Computed values

Sc3In2N5 (I4/mmm) by PET-OMat-S (machine-learned potential) => average volume per atom 12.2 Å³ per atom
(001)-oriented ZrHf₂CN₂ surface (I4/mmm, no. 139), 20.8 Å thick film by PBE => work function 2.48 eV
(001)-oriented rutile germanium dioxide surface, 5.8 Å thick film by PBEsol+D3(BJ) => EA 5.73 eV
Ge₅Si (P6₃mc, no. 186), Mn_Si center, substituted fraction x = 1/6 by HSE06 (remark: doubtful: the moment doesn't fit the electron count, so bands are partly filled on this k-mesh) => calculated highest occupied to lowest unoccupied eigenvalue gap 0.000 eV, M_tot per cell 4 μB, maximum atom-resolved spin moment 4.081 μB